Simulation summary

Formula & Symmetry & System & Theory & Calculated E_g (direct) [eV] \\
\hline
RbO & Immm, no. 71 & lattice parameters set to CsO values & HSE06@PBE & 3.236 \\